[LDA] monoclinic Ru4Co4Si3Ge in #6: net magnetic moment μ = 0.10 μB per atom
[HSE06] tetragonal IrCo2Pt(100) in #129, 3.7 Å thick film (remark: doubtful: the result may owe much to the strain of another method's geometry): net magnetic moment μ = 1.40 μB per atom
[r²SCAN] Sc2MnGe2 in P4/mbm, (100) surface, 13.0 Å film (remark: not the ground state): net magnetic moment μ = 0.80 μB per atom
[LDA] Ni2Cu4Al in R3m, (11-20) surface, 6.4 Å film: net magnetic moment μ = 0.07 μB per atom